willemite-II Si3N4 (I-43d)
functional: r2SCANh
calculated widest gap in the density of states around EF: 5.506 eV
calculated ε(lowest unoccupied) − ε(highest occupied): 5.506 eV
lab value: Si3N4 (c (cubic), Fd-3m): band gap 4.8 eV

MgInAlO4 (R3m)
functional: HSEsol
calculated widest gap in the density of states around EF: 4.241 eV
calculated ε(lowest unoccupied) − ε(highest occupied): 4.241 eV

CaPbTi2O6 (P4mm)
functional: DFT-HSE06
calculated widest gap in the density of states around EF: 3.223 eV
calculated ε(lowest unoccupied) − ε(highest occupied): 3.223 eV

NaLiNb2O6 (R3), O-site N (NO) (4-fold site), 1 out of 24
functional: r2SCAN0
remark: doubtful
calculated widest gap in the density of states around EF: 3.157 eV

In2TeSe (R3m)
functional: r2SCAN+rVV10
calculated widest gap in the density of states around EF: 0.580 eV
calculated ε(lowest unoccupied) − ε(highest occupied): 0.580 eV

alpha-quartz SiO2, neutral Si vacancy (VSi), 27-site supercell
functional: DFT (LDA)
calculated widest gap in the density of states around EF: 4.014 eV
calculated ε(lowest unoccupied) − ε(highest occupied): 0.202 eV
lab value: undoped SiO2 (quartz, P3121): band gap 9.0 eV (approximate)

Al2PAs (P-4m2)
functional: DFT (LDA)
calculated widest gap in the density of states around EF: 1.249 eV
calculated ε(lowest unoccupied) − ε(highest occupied): 1.249 eV

phenacite-type Ge3N4
functional: HSEsol
calculated widest gap in the density of states around EF: 3.669 eV
calculated ε(lowest unoccupied) − ε(highest occupied): 3.669 eV

zinc-blende SiGe (F-43m)
functional: AM05
calculated widest gap in the density of states around EF: 0.534 eV
calculated ε(lowest unoccupied) − ε(highest occupied): 0.534 eV
lab value: Si0.5Ge0.5 (alloy, amorphous): optical gap 1.45 eV (film, hydrogenated a-Si,Ge:H, about 50 at.% Ge, glow discharge, Tauc plot)

GaAlSb2 (P3m1), neutral Sb-on-Ga antisite (site 3 of 3), 36-atom cell
functional: DFT-r2SCAN
calculated widest gap in the density of states around EF: 0.356 eV
calculated ε(lowest unoccupied) − ε(highest occupied): 0.000 eV

zinc-blende GaP (F-43m), neutral Ga vacancy, 32-atom cell
functional: r2SCAN+D3(BJ)
remark: doubtful: the moment doesn't fit the electron count, so bands are partly filled on this k-mesh
calculated widest gap in the density of states around EF: 1.446 eV
calculated ε(lowest unoccupied) − ε(highest occupied): 0.000 eV
lab value: undoped GaP (F-43m): band gap 2.35 eV

GeSi3O8 (C2), Sn substituting for Si (site 2 of 2), 1 in 6
functional: PBE0
calculated widest gap in the density of states around EF: 6.561 eV
calculated ε(lowest unoccupied) − ε(highest occupied): 6.561 eV